Calculated properties

The complex formed by a substitutional Ge atom and a substitutional O atom in carbon (C) (No. 227) (charge -1, spin 1/2, about C1 symmetry, nucleus: C with 4 C at 1.48 to 1.56 Å, 1.48 Å from the atom with the most spin) was studied in HSE06 hybrid DFT, where its isotropic ¹³C hyperfine coupling constant equals -25.9 MHz, its ¹³C anisotropic hyperfine parameter b (A∥ = a + 2b) equals 1.57 MHz, its atomic spin population (Voronoi partitioning) equals 0.002 electrons, its atomic s spin population ρs (PAW sphere) equals -0.004 electrons and its spin-up minus spin-down p occupation in the atom's PAW sphere equals -0.016 electrons.